Q: What does r²SCAN+rVV10 give for Li on Mo's site in 2H-MoSe2 (P63/mmc)?
A: The Bader charge of the Li atom in charge state +1 is 0.87 e, the Bader charge of the Li atom in charge state 0 is 0.87 e, the Bader charge of the Li atom in charge state -1 is 0.87 e and the Bader charge of the Li atom in charge state -2 is 0.87 e.

Q: What does r²SCAN+rVV10 give for a Li interstitial defect (Li<sub>i</sub>) in zinc-blende GaSb (F-43m)?
A: The Bader charge of the Li atom in charge state +1 is 0.88 e.

Q: What does r²SCAN+rVV10 give for substitutional Li on the Bi site (Li<sub>Bi</sub>) in α-Bi<sub>2</sub>Te<sub>3</sub>?
A: The Bader charge of the Li atom in charge state -2 is 0.89 e.

Q: What does r²SCAN+rVV10 give for Li on As's site in α-As2Te3 (C2/m) (on the 4i site with 3 Te neighbours at a mean 2.67 Å)?
A: The Bader charge of the Li atom in charge state 0 is 0.90 e and the Bader charge of the Li atom in charge state -2 is 0.88 e.